DFT results

## free-standing (-111) slab of monoclinic (P21/c) Hf0.5Zr0.5O2 with 6 cation layers, Hf and Zr in alternate planes, with 2 H2O taken up on each face, doped with 2 La for Hf and 1 O vacancy per 44 Å² cell, dopants in the middle layers
one-shot HSE06 on r²SCAN+rVV10 orbitals and geometries results
remark: not checked against measurements; sensitive to the arrangement of H; the k-mesh can miss a band edge
IP at the higher-vacuum-level face (pre-doping): 7.12 eV
ionisation energy at the face with the lower vacuum level before doping: 7.40 eV
electron affinity at the face with the higher vacuum level before doping: 2.24 eV
χ at the face whose vacuum level was lower before doping: 2.52 eV
calculated band gap Eg (counting any surface states): 4.88 eV

## dimerized Ge(100)-(2×1) slab with one Ge–OH and one Ge–H bond per dimer (all Ge–OH on the same side of the row), band of the Ge-O stretch of OH bonded to Ge (4 modes per cell) at the reacting site before the step O-H* + SiMe3(NMe2) → O-SiMe3* + HNMe2, A_cell = 1.3 nm²
rev-vdW-DF2 results
bond length averaged over the stretching bonds: 1.828 angstrom